compound & symmetry & case & functional & remark & result \\
\hline
(001)-oriented tetragonal intermetallic Fe$_{2}$Mn surface & I4/mmm, no. 139 & 5.3 Å slab & MEAM (force field) & - & surface energy 2.31 J/m² \\
(100)-oriented rutile germanium(IV) oxide surface & - & 4.4 Å slab & DFT (PBEsol) & - & electron affinity 5.94 eV \\
magnesium monoxide & - & substitutional F impurity at the O site, site fraction 1/16 & DFT (PBE) & doubtful & net spin moment of the cell 0.000 μB; largest spin moment on one atom 0.000 μB \\
AlGaN2 & P3m1 & (11-20) surface, 9.5 Å film & DFT (PBE) & - & electron affinity 3.58 eV \\